At the HSE06 hybrid DFT level, Rb2BaP2O7 in R-3m shows a formation energy per atom of -2.55 eV/atom.